First-principles data

GaN (space group P63mc) with 1.39% Cl occupancy of the N sites (6.1×10²⁰ Cl atoms per cm³) (periodic array of neutral dopants, at the undoped r2SCAN lattice, no spin-orbit coupling) was studied in DFT (r2SCAN) (remark: not checked against measurements), where its dopant scattering potential for electrons (rms matrix element times cell volume, between states 0.40 Å⁻¹ apart and 0.65 eV from the band edge) equals 140 eV Å³.
aluminum-doped GaSb (F-43m) with a dopant concentration of 5.5×10²⁰ atoms/cm³ (3.12% of the gallium replaced) (periodic array of neutral dopants, at the undoped r2SCAN+rVV10 lattice, no spin-orbit coupling) was studied in LAK on r²SCAN geometries (remark: not checked against measurements), where its dopant scattering potential for electrons (rms matrix element times cell volume, between states 0.89 Å⁻¹ apart and 0.14 eV from the band edge) equals 41 eV Å³.
germanium-doped GaSb (F-43m) with a dopant concentration of 5.5×10²⁰ atoms/cm³ (3.12% of the gallium replaced) (periodic array of neutral dopants, at the undoped r2SCAN+rVV10 lattice, no spin-orbit coupling) was studied in LAK on r²SCAN geometries (remark: not checked against measurements), where its dopant scattering potential for electrons (rms matrix element times cell volume, between states 0.89 Å⁻¹ apart and 0.14 eV from the band edge) equals 140 eV Å³.
2H-MoS2 (space group P63/mmc) with Re replacing 3.12% of the Mo atoms (5.8×10²⁰ cm⁻³) (bulk layered crystal, periodic array of neutral dopants, at the undoped r2SCAN+rVV10 lattice, no spin-orbit coupling) was studied in TASK on r²SCAN+rVV10 geometries (remark: not checked against measurements), where its dopant scattering potential for electrons (rms matrix element times cell volume, between states 1.14 Å⁻¹ apart and 0.01 eV from the band edge) equals 91 eV Å³.
MgZnO2 (Pmc2₁) with Si replacing 3.12% of the Mg atoms, a dopant density of 6.6×10²⁰ cm⁻³ (ordered alloy, periodic array of neutral dopants, at the undoped r2SCAN lattice, no spin-orbit coupling) was studied in LAK on r²SCAN geometries (remark: not checked against measurements), where its dopant scattering potential for electrons (rms matrix element times cell volume, between states 0.56 Å⁻¹ apart and 0.78 eV from the band edge) equals 110 eV Å³.
Within TASK on r²SCAN geometries, Zr-doped InGaZnO4 (R3m, 4% of In sites, 4.9×10²⁰ cm⁻³) (crystal with Ga and Zn in separate layers, periodic array of neutral dopants, at the undoped r2SCAN lattice, no spin-orbit coupling) (remark: not checked against measurements) is found to have a dopant scattering potential for electrons (rms matrix element times cell volume, between states 0.50 Å⁻¹ apart and 0.80 eV from the band edge) of 30 eV Å³.
Within TASK on r²SCAN geometries, InSb (F-43m) with Te on 3.12% of the Sb sites (4.5×10²⁰ cm⁻³) (periodic array of neutral dopants, at the undoped r2SCAN+rVV10 lattice, no spin-orbit coupling) (remark: not checked against measurements) is found to have a dopant scattering potential for electrons (rms matrix element times cell volume, between states 0.83 Å⁻¹ apart and 0.74 eV from the band edge) of 59 eV Å³.
Within TASK on r²SCAN geometries, Sb-doped InGaZnO4 (R3m, 25% of Ga sites substituted, 3.1×10²¹ cm⁻³) (crystal with Ga and Zn in separate layers, periodic array of neutral dopants, at the undoped r2SCAN lattice, site symmetry m, no spin-orbit coupling) (remark: not checked against measurements) is found to have a dopant scattering potential for electrons (rms matrix element times cell volume, between states 1.12 Å⁻¹ apart and 2.69 eV from the band edge) of 75 eV Å³.
SnO2 (P42/mnm) doped on the Sn site at an atomic ratio V/(V+Sn) of 4.17% (1.1×10²¹ cm⁻³) (periodic array of neutral dopants, at the undoped r2SCAN lattice, no spin-orbit coupling) was studied in HSE06 on r²SCAN geometries (remark: not checked against measurements), where its dopant scattering potential for electrons (rms matrix element times cell volume, between states 0.65 Å⁻¹ apart and 1.50 eV from the band edge) equals 56 eV Å³.
Sr-doped InGaZnO4 (R3m, 6.25% of Zn sites, 7.7×10²⁰ cm⁻³) (crystal with Ga and Zn in separate layers, periodic array of neutral dopants, at the undoped r2SCAN lattice, site symmetry m, no spin-orbit coupling) was studied in LAK on r²SCAN geometries (remark: not checked against measurements), where its dopant scattering potential for electrons (rms matrix element times cell volume, between states 0.60 Å⁻¹ apart and 1.09 eV from the band edge) equals 22 eV Å³.
ZnSe (F-43m) at 6.25% Al occupancy of the Zn site (1.4×10²¹ Al atoms per cm³) (periodic array of neutral dopants, at the undoped r2SCAN lattice, no spin-orbit coupling) was studied in TASK on r²SCAN geometries (remark: not checked against measurements), where its dopant scattering potential for electrons (rms matrix element times cell volume, between states 1.11 Å⁻¹ apart and 1.25 eV from the band edge) equals 8 eV Å³.
InN (space group P63mc) with 1.39% O occupancy of the N sites (4.5×10²⁰ O atoms per cm³) (periodic array of neutral dopants, at the undoped r2SCAN lattice, no spin-orbit coupling) was studied in LAK on r²SCAN geometries (remark: not checked against measurements), where its dopant scattering potential for electrons (rms matrix element times cell volume, between states 0.37 Å⁻¹ apart and 0.90 eV from the band edge) equals 52 eV Å³.
cubic SrTiO3 (Pm-3m) with Ta at 3.7% of the Ti positions and a dopant density of 6.2 × 10²⁰ /cm³ (periodic array of neutral dopants, at the undoped r2SCAN lattice, no spin-orbit coupling) was studied in DFT (r2SCAN) (remark: not checked against measurements; forms that distort the whole host were lower), where its dopant scattering potential for electrons (rms matrix element times cell volume, between states 0.54 Å⁻¹ apart and 0.04 eV from the band edge) equals 8 eV Å³.
Within TASK on r²SCAN+rVV10 geometries, 2H-WS2 (space group P63/mmc) with Te replacing 2.08% of the S atoms (7.7×10²⁰ cm⁻³) (bulk layered crystal, periodic array of neutral dopants, at the undoped r2SCAN+rVV10 lattice, no spin-orbit coupling) (remark: not checked against measurements) is found to have a dopant scattering potential for electrons (rms matrix element times cell volume, between states 0.66 Å⁻¹ apart and 0.00 eV from the band edge) of 19 eV Å³.
GaN (hexagonal, P63mc) with 6.25% P occupancy on the N site (2.7×10²¹ cm⁻³) (periodic array of neutral dopants, at the undoped r2SCAN lattice, no spin-orbit coupling) was studied in HSE06 on r²SCAN geometries (remark: not checked against measurements), where its dopant scattering potential for electrons (rms matrix element times cell volume, between states 0.61 Å⁻¹ apart and 1.21 eV from the band edge) equals 42 eV Å³.
Within LAK on r²SCAN geometries, heavily Se-doped In2O3 (Ia-3) with 3.12% substitution on the In sublattice (9.5×10²⁰ cm⁻³) (periodic array of neutral dopants, site beside 6 O, at the undoped r2SCAN lattice, site symmetry 1, no spin-orbit coupling) (remark: not checked against measurements; another form is close in energy, and other methods may prefer it) is found to have a dopant scattering potential for electrons (rms matrix element times cell volume, between states 0.62 Å⁻¹ apart and 1.21 eV from the band edge) of 99 eV Å³.